When CuSn4 [Ccce] (-1.5% biaxial strain in the (010) plane) is calculated with GGA-PBEsol (remark: doubtful), the DOS within ~0.2 eV of E_F is 0.417 states/eV per atom and the strain energy is 5.057 meV/atom.
We ran DFT-LDA on CuPdNiGa [F-43m, No. 216] (under 5 GPa) and found that its DOS within ~0.2 eV of E_F is 0.494 states/eV per atom and its average Fermi velocity is 5.881 10⁵ m/s.